full matrix elements in PBEsol, on HSE06's bands gives calcite LuBO3 (space group R-3c) an electron mobility from full matrix elements of 55 cm²/(V s).